Computed values

Formula	Case	Theory	Remark	Mean reaction energy (from zero up to this coverage) [eV]
fluorinated MgO(111), with 13.1 bridging F per nm², after replacing 4.4 O per nm² by 2 F each	reaction O(surface) + F2(g) → 2 F(surface) + 1/2 O2(g), 0.92 nm² cell	HSE06//r2SCAN+rVV10	not checked against measurements; a rebuilt layer, which a real surface needn't reach	-4.73
slab of Si0.5Ge0.5(100)-(2×1) with each dimer atom's dangling bond saturated by one Cl and a further 3.3 O atoms adsorbed per nm²	reaction H2O(g) → O(surface) + H2(g), 1.23 nm² cell	RPBE//r2SCAN+rVV10	r2SCAN+rVV10 missed its lab check on metals; a rebuilt layer, which a real surface needn't reach; one random arrangement of the alloy	-0.74